First-principles data

1. double perovskite Nd2MgTiO6 (112) surface: DFT-r2SCAN (remark: 4f levels left out) ionization energy 6.35 eV
2. GaSb grown at 700 °C (anion share 0.85) with Zn at a doping level of 10^18.5 cm⁻³: HSE (33% exact exchange) defect energies in mass action log10 of the holes per cm³ 18.50, supersaturation -0.967 eV